Calculated properties

- Pb3SnTe4 (space group #31): r²SCAN+rVV10 shifted to the HSE06 gap refractive index at 589 nm for light polarized along a 3.64, b-axis refractive index at 589 nm 4.20, c-axis refractive index at 589 nm 5.98
- NaTi2V3O12 (space group R-3c): r²SCAN shifted to the HSE06 gap ordinary refractive index at 589 nm 2.21, c-axis refractive index at 589 nm 2.17